Q: What does MACE-MPA-0 (machine-learned potential) give for CoAgAl [P3m1]?
A: The V/N is 14.3 Å³/atom.

Q: What does GGA-PBEsol give for LaYTa₂O₈ [P2]?
A: The V/N is 12.8 Å³/atom.